Relaxed structures from a DFT study of interstitial Be at the threading edge (a-type) dislocation in GaN (P63mc)

They can include metastable forms and reference structures, such as a clean host or a free molecule. Learned potentials proposed many of the starting structures, and made any amorphous part.

The defect in the dipole's cell (BeGa340N340, charge -1, net moment 1 μB), relaxed in r2SCAN:
681
Lattice="27.1075 0 -0.0001 1.6682 27.6389 -0.0003 0 0 10.3674" pbc="T T T"
Ga 19.53 0.146 0.005
Ga 22.915 0.272 0.008
Ga 26.314 0.448 0.006
Ga 2.596 0.61 0.002
Ga 21.184 2.905 0.001
Ga 24.528 3.018 0.002
Ga 0.797 3.176 0
Ga 21.147 8.397 0
Ga 24.275 8.471 0.001
Ga 27.369 8.617 0
Ga 22.661 11.216 0.003
Ga 25.698 11.357 0.003
Ga 1.589 11.56 0
Ga 21.114 13.968 0.002
Ga 24.122 14.105 0.006
Ga 27.115 14.305 0.004
Ga 2.995 14.522 0.002
Ga 22.556 16.842 0.003
Ga 25.534 17.051 0.011
Ga 1.434 17.245 0.008
Ga 4.49 17.371 0.003
Ga 23.875 19.784 0.013
Ga 26.901 19.963 0.014
Ga 2.89 20.097 0.007
Ga 6.017 20.165 0
Ga 24.999 22.616 0.004
Ga 28.248 22.768 0.007
Ga 4.384 22.877 0.002
Ga 19.514 24.986 0
Ga 22.988 25.137 0.01
Ga 26.404 25.361 0.011
Ga 2.655 25.515 0.005
Ga 5.986 25.621 -0.001
Ga 20.988 19.651 0.06
Ga 21.68 22.268 0.082
N 18.019 8.409 1.947
N 14.919 8.509 1.945
N 27.378 8.631 1.948
N 11.887 8.702 1.94
N 3.283 8.849 1.932
N 9.046 9.096 1.9
N 6.102 9.217 1.884
N 19.598 11.187 1.939
N 22.657 11.228 1.945
N 16.552 11.261 1.935
N 13.551 11.446 1.934
N 25.693 11.373 1.946
N 1.585 11.58 1.941
N 10.621 11.74 1.924
N 4.527 11.848 1.922
N 7.594 11.915 1.919
N 18.09 14.003 1.923
N 21.11 13.983 1.935
N 24.114 14.12 1.944
N 15.103 14.188 1.923
N 27.104 14.325 1.946
N 12.142 14.444 1.926
N 2.983 14.541 1.938
N 6.04 14.646 1.933
N 9.119 14.616 1.929
N 19.587 16.732 1.901
N 22.554 16.849 1.934
N 16.628 16.907 1.899
N 13.668 17.172 1.918
N 1.427 17.262 1.948
N 10.647 17.343 1.929
N 4.486 17.382 1.943
N 7.573 17.411 1.937
N 18.139 19.652 1.878
N 23.881 19.801 1.949
N 15.245 19.898 1.892
N 12.225 20.071 1.923
N 6.015 20.168 1.945
N 9.137 20.158 1.937
N 17.259 22.434 1.907
N 14.023 22.736 1.916
N 7.609 22.907 1.949
N 10.822 22.863 1.939
N 12.615 25.495 1.949
N 19.527 0.123 1.975
N 16.179 0.175 1.965
N 22.922 0.251 1.972
N 12.761 0.399 1.961
N 26.318 0.418 1.967
N 2.598 0.581 1.965
N 9.345 0.632 1.964
N 5.98 0.701 1.967
N 17.875 2.878 1.963
N 21.182 2.886 1.966
N 14.549 2.974 1.963
N 24.53 2.995 1.965
N 0.801 3.147 1.964
N 11.144 3.187 1.966
N 4.217 3.324 1.967
N 7.68 3.44 1.978
N 19.542 5.616 1.959
N 16.291 5.659 1.958
N 22.797 5.654 1.96
N 12.999 5.789 1.962
N 26.087 5.768 1.961
N 2.312 5.934 1.962
N 9.601 6.055 1.974
N 5.736 6.208 1.97
N 21.147 8.4 1.95
N 24.277 8.477 1.951
N 25.528 17.071 1.951
N 20.957 19.624 2.025
N 26.909 19.976 1.954
N 2.892 20.102 1.951
N 25.024 22.613 1.958
N 28.26 22.76 1.959
N 4.386 22.869 1.955
N 19.511 24.965 1.977
N 23.009 25.141 1.978
N 16.018 25.249 1.95
N 26.417 25.337 1.97
N 2.661 25.492 1.963
N 5.986 25.604 1.96
N 9.291 25.61 1.955
N 21.698 22.375 2.074
Ga 16.629 18.731 2.539
Ga 15.538 21.718 2.543
Ga 16.199 2.032 2.589
Ga 19.526 1.981 2.594
Ga 22.879 2.088 2.597
Ga 12.809 2.241 2.59
Ga 26.254 2.247 2.597
Ga 2.544 2.417 2.596
Ga 9.376 2.483 2.595
Ga 5.964 2.558 2.596
Ga 17.906 4.724 2.592
Ga 21.176 4.731 2.593
Ga 14.618 4.818 2.59
Ga 24.469 4.831 2.594
Ga 0.688 4.977 2.593
Ga 11.252 5.022 2.597
Ga 4.093 5.161 2.595
Ga 7.73 5.293 2.638
Ga 16.434 7.5 2.592
Ga 19.577 7.459 2.593
Ga 22.734 7.497 2.595
Ga 13.326 7.62 2.593
Ga 25.882 7.603 2.595
Ga 1.874 7.75 2.594
Ga 10.291 7.828 2.597
Ga 4.864 7.952 2.59
Ga 18.054 10.248 2.59
Ga 21.138 10.238 2.594
Ga 14.996 10.35 2.588
Ga 24.217 10.317 2.597
Ga 11.989 10.546 2.587
Ga 27.261 10.471 2.595
Ga 3.15 10.68 2.589
Ga 9.064 10.901 2.59
Ga 6.072 10.991 2.587
Ga 19.594 13.015 2.588
Ga 16.549 13.094 2.581
Ga 22.647 13.06 2.596
Ga 25.667 13.213 2.597
Ga 13.55 13.288 2.58
Ga 1.555 13.419 2.594
Ga 10.588 13.56 2.585
Ga 4.535 13.653 2.592
Ga 7.573 13.713 2.589
Ga 18.066 15.821 2.571
Ga 21.099 15.801 2.593
Ga 15.081 16.023 2.568
Ga 24.1 15.952 2.6
Ga 27.086 16.166 2.599
Ga 12.115 16.275 2.578
Ga 2.986 16.364 2.596
Ga 9.096 16.434 2.586
Ga 6.036 16.463 2.592
Ga 19.525 18.522 2.557
Ga 22.495 18.658 2.609
Ga 25.449 18.909 2.606
Ga 13.695 19.01 2.564
Ga 1.379 19.094 2.6
Ga 4.468 19.21 2.594
Ga 7.575 19.238 2.588
Ga 10.663 19.172 2.579
Be 18.061 21.148 2.562
Ga 23.508 21.598 2.614
Ga 26.689 21.796 2.6
Ga 2.796 21.931 2.594
Ga 12.39 21.897 2.567
Ga 6.006 21.999 2.588
Ga 9.204 21.989 2.58
Ga 17.677 24.225 2.563
Ga 21.342 24.2 2.621
Ga 24.775 24.419 2.609
Ga 14.254 24.551 2.565
Ga 28.132 24.582 2.598
Ga 4.346 24.701 2.591
Ga 7.637 24.742 2.586
Ga 10.925 24.694 2.578
Ga 19.511 26.857 2.589
Ga 22.926 26.977 2.599
Ga 16.094 27.085 2.581
Ga 26.329 27.161 2.6
Ga 2.606 27.322 2.596
Ga 12.676 27.332 2.583
Ga 5.977 27.445 2.591
Ga 9.316 27.453 2.587
Ga 7.538 8.402 2.717
Ga 20.621 21.169 3.253
N 18.602 21.277 4.091
N 16.439 7.496 4.538
N 19.579 7.458 4.541
N 22.732 7.496 4.542
N 13.338 7.61 4.534
N 25.873 7.599 4.539
N 1.849 7.737 4.531
N 10.314 7.806 4.527
N 4.821 7.925 4.516
N 7.523 8.118 4.519
N 18.05 10.233 4.532
N 21.14 10.225 4.536
N 14.987 10.331 4.529
N 24.223 10.299 4.538
N 27.267 10.45 4.536
N 11.975 10.524 4.528
N 3.155 10.661 4.527
N 9.044 10.853 4.511
N 6.081 10.955 4.501
N 19.592 12.993 4.525
N 22.661 13.032 4.533
N 16.536 13.072 4.519
N 25.687 13.183 4.537
N 13.531 13.264 4.521
N 1.572 13.394 4.535
N 10.568 13.532 4.519
N 4.549 13.63 4.523
N 7.569 13.69 4.517
N 18.068 15.798 4.503
N 21.121 15.76 4.523
N 24.13 15.911 4.536
N 15.071 16.001 4.507
N 27.109 16.137 4.54
N 3.002 16.344 4.535
N 12.102 16.252 4.517
N 6.041 16.447 4.529
N 9.09 16.417 4.523
N 19.632 18.474 4.474
N 22.569 18.6 4.524
N 16.659 18.71 4.473
N 25.484 18.878 4.545
N 13.708 18.992 4.508
N 1.398 19.078 4.544
N 4.478 19.2 4.539
N 7.579 19.229 4.533
N 10.667 19.16 4.524
N 15.604 21.713 4.508
N 12.41 21.897 4.526
N 6.012 22.002 4.544
N 9.212 21.991 4.537
N 17.691 24.332 4.532
N 14.26 24.572 4.533
N 10.928 24.709 4.541
N 7.64 24.757 4.548
N 16.087 27.132 4.55
N 19.53 2.01 4.56
N 16.196 2.061 4.557
N 22.881 2.117 4.558
N 12.804 2.277 4.555
N 26.253 2.28 4.557
N 2.544 2.449 4.559
N 9.372 2.509 4.564
N 5.966 2.58 4.566
N 17.909 4.739 4.551
N 21.178 4.748 4.552
N 14.621 4.837 4.552
N 24.466 4.85 4.551
N 0.68 4.998 4.551
N 11.251 5.05 4.56
N 4.087 5.186 4.558
N 7.71 5.309 4.591
N 23.565 21.585 4.559
N 26.711 21.797 4.558
N 2.806 21.935 4.551
N 21.32 24.187 4.585
N 24.773 24.445 4.573
N 28.134 24.606 4.56
N 4.35 24.72 4.554
N 19.519 26.897 4.566
N 22.925 27.003 4.567
N 26.33 27.197 4.561
N 2.609 27.354 4.558
N 12.673 27.361 4.55
N 5.979 27.47 4.557
N 9.315 27.475 4.554
Ga 17.406 22.47 5.038
Ga 18.251 19.622 5.051
Ga 15.304 19.881 5.142
Ga 19.535 0.15 5.186
Ga 16.179 0.2 5.179
Ga 22.918 0.276 5.193
Ga 12.761 0.429 5.176
Ga 26.315 0.45 5.19
Ga 2.597 0.611 5.186
Ga 5.979 0.719 5.182
Ga 9.348 0.65 5.178
Ga 17.877 2.895 5.182
Ga 21.185 2.906 5.185
Ga 14.549 2.997 5.179
Ga 24.529 3.019 5.186
Ga 0.798 3.176 5.184
Ga 11.144 3.216 5.179
Ga 4.216 3.359 5.181
Ga 7.679 3.45 5.181
Ga 19.545 5.624 5.182
Ga 16.297 5.665 5.179
Ga 22.797 5.665 5.182
Ga 13.006 5.798 5.175
Ga 26.081 5.779 5.18
Ga 2.304 5.946 5.172
Ga 9.598 6.072 5.171
Ga 5.747 6.25 5.165
Ga 18.021 8.404 5.182
Ga 21.147 8.396 5.184
Ga 14.923 8.497 5.181
Ga 24.276 8.47 5.185
Ga 27.37 8.616 5.184
Ga 11.891 8.682 5.181
Ga 3.269 8.827 5.179
Ga 9.007 9.04 5.168
Ga 6.117 9.166 5.157
Ga 16.546 11.249 5.178
Ga 19.597 11.175 5.182
Ga 22.662 11.213 5.187
Ga 13.542 11.427 5.176
Ga 25.7 11.354 5.187
Ga 1.59 11.559 5.183
Ga 10.599 11.713 5.174
Ga 4.54 11.823 5.177
Ga 7.588 11.891 5.175
Ga 18.086 13.993 5.174
Ga 21.117 13.961 5.185
Ga 24.129 14.094 5.191
Ga 15.092 14.174 5.168
Ga 27.117 14.303 5.188
Ga 12.126 14.424 5.172
Ga 2.996 14.521 5.185
Ga 6.043 14.632 5.181
Ga 9.109 14.6 5.177
Ga 19.606 16.716 5.183
Ga 22.577 16.814 5.207
Ga 16.638 16.903 5.152
Ga 25.541 17.046 5.194
Ga 1.438 17.245 5.191
Ga 13.669 17.156 5.161
Ga 10.645 17.329 5.173
Ga 4.493 17.371 5.186
Ga 7.575 17.401 5.18
Ga 23.907 19.773 5.212
Ga 26.917 19.965 5.199
Ga 2.897 20.098 5.191
Ga 12.251 20.059 5.165
Ga 6.021 20.165 5.184
Ga 9.148 20.153 5.177
Ga 25.037 22.616 5.22
Ga 14.08 22.73 5.152
Ga 28.263 22.77 5.195
Ga 4.39 22.878 5.186
Ga 7.618 22.914 5.179
Ga 10.843 22.866 5.169
Ga 19.532 25.004 5.192
Ga 22.993 25.151 5.221
Ga 16.03 25.28 5.164
Ga 26.409 25.365 5.197
Ga 2.659 25.517 5.189
Ga 12.627 25.511 5.169
Ga 5.988 25.622 5.183
Ga 9.296 25.624 5.177
Ga 21.056 19.521 5.253
Ga 21.802 22.299 5.258
N 18.21 19.595 6.991
N 17.354 22.49 7.025
N 12.761 0.401 7.143
N 2.598 0.581 7.149
N 9.347 0.63 7.148
N 17.875 2.881 7.147
N 21.183 2.889 7.15
N 14.549 2.974 7.147
N 24.533 2.999 7.149
N 0.802 3.147 7.148
N 11.144 3.187 7.149
N 19.542 5.617 7.142
N 16.29 5.659 7.142
N 22.798 5.656 7.144
N 12.999 5.789 7.146
N 26.088 5.769 7.144
N 2.313 5.934 7.146
N 18.018 8.409 7.131
N 21.147 8.4 7.134
N 14.918 8.509 7.129
N 24.278 8.476 7.135
N 27.379 8.63 7.131
N 11.887 8.703 7.123
N 3.284 8.848 7.116
N 9.047 9.097 7.084
N 6.103 9.217 7.068
N 19.599 11.185 7.123
N 22.659 11.224 7.129
N 16.552 11.261 7.119
N 13.552 11.447 7.117
N 25.696 11.37 7.13
N 1.586 11.579 7.124
N 10.622 11.742 7.107
N 4.528 11.848 7.106
N 7.595 11.915 7.102
N 18.09 14 7.107
N 21.115 13.972 7.117
N 24.121 14.112 7.129
N 15.105 14.192 7.107
N 27.107 14.323 7.13
N 12.144 14.447 7.11
N 2.985 14.541 7.122
N 6.041 14.646 7.116
N 9.12 14.617 7.113
N 19.595 16.714 7.103
N 22.576 16.836 7.135
N 16.639 16.912 7.085
N 25.538 17.068 7.134
N 13.676 17.177 7.101
N 1.433 17.261 7.131
N 10.651 17.344 7.113
N 4.49 17.382 7.126
N 7.577 17.411 7.121
N 21.011 19.564 7.099
N 23.903 19.804 7.144
N 15.286 19.9 7.081
N 26.92 19.974 7.138
N 2.898 20.102 7.135
N 12.243 20.07 7.106
N 6.02 20.168 7.129
N 9.145 20.158 7.121
N 21.815 22.431 7.116
N 14.063 22.73 7.106
N 28.263 22.758 7.147
N 4.389 22.868 7.14
N 7.615 22.906 7.133
N 10.837 22.86 7.123
N 16.021 25.256 7.132
N 2.662 25.492 7.148
N 12.621 25.492 7.132
N 5.988 25.603 7.144
N 9.294 25.608 7.139
N 19.532 0.134 7.156
N 16.182 0.177 7.151
N 22.927 0.262 7.156
N 26.319 0.419 7.151
N 5.981 0.7 7.151
N 4.218 3.324 7.151
N 7.681 3.439 7.162
N 9.601 6.056 7.158
N 5.737 6.208 7.153
N 25.024 22.599 7.167
N 19.519 24.976 7.169
N 23.02 25.169 7.18
N 26.419 25.338 7.155
Ga 19.634 18.529 7.742
Ga 16.673 18.736 7.718
Ga 13.719 19.015 7.747
Ga 15.603 21.716 7.714
Ga 12.411 21.896 7.75
Ga 17.69 24.285 7.748
Ga 16.2 2.034 7.773
Ga 19.526 1.986 7.778
Ga 22.882 2.094 7.781
Ga 12.809 2.243 7.774
Ga 26.254 2.247 7.781
Ga 2.544 2.417 7.78
Ga 9.377 2.483 7.779
Ga 5.965 2.557 7.78
Ga 17.906 4.726 7.775
Ga 21.176 4.733 7.777
Ga 14.618 4.818 7.774
Ga 24.47 4.833 7.778
Ga 0.689 4.977 7.777
Ga 11.252 5.022 7.78
Ga 4.094 5.161 7.779
Ga 7.73 5.293 7.822
Ga 16.434 7.501 7.776
Ga 19.577 7.46 7.777
Ga 22.735 7.497 7.779
Ga 13.326 7.62 7.776
Ga 25.883 7.603 7.779
Ga 1.875 7.749 7.778
Ga 10.291 7.829 7.781
Ga 4.865 7.952 7.774
Ga 18.054 10.248 7.774
Ga 21.139 10.238 7.778
Ga 24.219 10.315 7.781
Ga 14.996 10.35 7.772
Ga 11.989 10.547 7.77
Ga 27.263 10.47 7.779
Ga 3.151 10.68 7.773
Ga 9.065 10.902 7.773
Ga 6.073 10.991 7.77
Ga 19.596 13.014 7.771
Ga 16.55 13.094 7.765
Ga 22.652 13.056 7.78
Ga 25.672 13.209 7.781
Ga 13.553 13.29 7.763
Ga 1.558 13.418 7.777
Ga 10.59 13.561 7.769
Ga 4.537 13.652 7.776
Ga 7.575 13.713 7.773
Ga 18.072 15.819 7.758
Ga 21.114 15.791 7.773
Ga 24.114 15.946 7.786
Ga 15.089 16.029 7.751
Ga 27.092 16.165 7.782
Ga 12.122 16.279 7.761
Ga 2.99 16.363 7.78
Ga 9.1 16.436 7.77
Ga 6.039 16.463 7.775
Ga 22.487 18.685 7.788
Ga 25.454 18.91 7.788
Ga 1.385 19.093 7.783
Ga 4.473 19.21 7.778
Ga 7.581 19.239 7.771
Ga 10.674 19.174 7.762
Ga 18.561 21.244 7.829
Ga 23.404 21.601 7.775
Ga 26.68 21.793 7.783
Ga 2.797 21.93 7.778
Ga 6.009 21.998 7.772
Ga 9.212 21.989 7.764
Ga 21.356 24.116 7.788
Ga 24.768 24.411 7.781
Ga 14.26 24.551 7.752
Ga 28.13 24.58 7.78
Ga 4.346 24.7 7.775
Ga 7.639 24.742 7.77
Ga 10.928 24.693 7.761
Ga 19.527 26.862 7.774
Ga 22.929 26.988 7.786
Ga 16.094 27.094 7.765
Ga 26.328 27.16 7.783
Ga 2.606 27.321 7.779
Ga 12.678 27.33 7.767
Ga 5.977 27.445 7.775
Ga 9.317 27.452 7.771
Ga 7.539 8.403 7.901
N 16.659 18.716 9.65
N 19.529 2.006 9.744
N 16.196 2.059 9.741
N 22.879 2.114 9.743
N 12.803 2.278 9.739
N 26.252 2.279 9.74
N 2.543 2.448 9.743
N 9.371 2.51 9.748
N 5.965 2.58 9.75
N 17.909 4.739 9.735
N 21.178 4.747 9.736
N 14.621 4.837 9.735
N 24.466 4.849 9.735
N 0.68 4.998 9.735
N 11.251 5.051 9.743
N 4.086 5.186 9.742
N 16.439 7.496 9.722
N 19.579 7.458 9.725
N 22.732 7.496 9.726
N 13.338 7.61 9.718
N 25.872 7.599 9.723
N 1.848 7.737 9.715
N 10.313 7.806 9.711
N 4.821 7.925 9.7
N 7.523 8.118 9.703
N 18.05 10.235 9.716
N 21.139 10.226 9.72
N 14.988 10.332 9.713
N 24.222 10.302 9.722
N 11.975 10.524 9.711
N 27.265 10.452 9.72
N 3.154 10.662 9.711
N 9.044 10.853 9.694
N 6.08 10.955 9.685
N 19.592 12.997 9.71
N 22.658 13.037 9.718
N 16.537 13.075 9.704
N 25.681 13.19 9.722
N 13.531 13.264 9.704
N 1.57 13.396 9.719
N 10.567 13.531 9.703
N 4.547 13.63 9.706
N 7.568 13.69 9.701
N 18.066 15.806 9.689
N 21.114 15.766 9.704
N 24.116 15.928 9.724
N 15.068 16.001 9.69
N 27.102 16.142 9.725
N 2.998 16.345 9.719
N 12.101 16.252 9.7
N 6.039 16.448 9.713
N 9.088 16.417 9.707
N 19.622 18.522 9.685
N 22.493 18.654 9.735
N 25.459 18.884 9.731
N 13.703 18.991 9.688
N 1.387 19.079 9.729
N 4.473 19.201 9.723
N 7.577 19.229 9.716
N 10.665 19.159 9.706
N 18.694 21.339 9.664
N 15.594 21.718 9.674
N 26.683 21.794 9.744
N 2.796 21.934 9.735
N 12.402 21.896 9.706
N 6.008 22.002 9.728
N 9.209 21.99 9.719
N 17.671 24.326 9.724
N 14.254 24.575 9.718
N 28.129 24.604 9.743
N 4.347 24.719 9.737
N 10.926 24.71 9.725
N 7.639 24.757 9.731
N 16.084 27.136 9.733
N 26.327 27.194 9.745
N 2.607 27.352 9.742
N 12.671 27.362 9.733
N 5.978 27.469 9.741
N 9.314 27.475 9.737
N 7.71 5.309 9.774
N 23.464 21.599 9.759
N 21.307 24.125 9.787
N 24.767 24.445 9.751
N 19.52 26.887 9.751
N 22.917 26.996 9.756
Ga 5.747 6.25 10.349
Ga 6.117 9.166 10.341
Ga 19.605 16.738 10.346
Ga 16.632 16.907 10.332
Ga 13.666 17.156 10.345
Ga 18.214 19.617 10.342
Ga 15.296 19.886 10.319
Ga 12.247 20.058 10.348
Ga 17.341 22.484 10.345
Ga 14.069 22.73 10.327
Ga 16.179 0.197 10.361
Ga 12.759 0.431 10.361
Ga 5.979 0.719 10.366
Ga 9.347 0.651 10.362
Ga 17.877 2.894 10.366
Ga 14.549 2.996 10.362
Ga 11.143 3.217 10.363
Ga 4.215 3.359 10.364
Ga 7.679 3.45 10.364
Ga 19.545 5.624 10.365
Ga 16.297 5.666 10.363
Ga 22.797 5.665 10.366
Ga 13.006 5.798 10.358
Ga 26.08 5.779 10.363
Ga 2.304 5.946 10.356
Ga 9.598 6.072 10.355
Ga 18.021 8.404 10.366
Ga 14.923 8.498 10.365
Ga 11.891 8.682 10.365
Ga 3.269 8.828 10.362
Ga 9.007 9.04 10.352
Ga 19.597 11.178 10.366
Ga 16.547 11.25 10.362
Ga 13.542 11.427 10.359
Ga 10.599 11.713 10.358
Ga 4.539 11.823 10.361
Ga 7.587 11.891 10.359
Ga 18.086 13.999 10.357
Ga 15.091 14.174 10.351
Ga 12.125 14.423 10.355
Ga 6.042 14.632 10.364
Ga 9.108 14.599 10.361
Ga 10.643 17.329 10.357
Ga 7.573 17.401 10.364
Ga 9.146 20.153 10.36
Ga 7.614 22.914 10.362
Ga 10.838 22.866 10.352
Ga 16.022 25.285 10.352
Ga 12.623 25.513 10.354
Ga 9.294 25.625 10.361
